{"formula": "beryllium", "sg": "P6_3/mmc", "case": "under (10-10)[-12-10] shear, all other stress components relaxed", "xc": "r²SCAN", "length of the most stretched Be–Be bond at 14% shear strain [Å]": 2.445, "length of the most stretched Be–Be bond at 14.9% shear strain [Å]": 2.459, "length of the most stretched Be–Be bond at 16.2% shear strain [Å]": 2.479, "length of the most stretched Be–Be bond at 17.5% shear strain [Å]": 2.499}